α-cristobalite SiO2(101) with 4.9 single silanols per nm², band of the O-H stretch of weakly hydrogen-bonded OH bonded to Hf (one mode per cell) at the reacting site after the step O-Hf(C5H5)(NMe2)(OH)* + H2O → O-Hf(C5H5)(OH)2* + HNMe2 (earlier: HfCp(NMe2)3 binds at O-H and loses NMe2 as HNMe2, then H2O replaces the grafted group's NMe2 with OH, releasing HNMe2), 1.6 nm² cell by GGA-PBEsol (remark: such values missed their lab check in r2SCAN+rVV10; the product may have lower forms) -> harmonic vibrational frequency 3512 cm^-1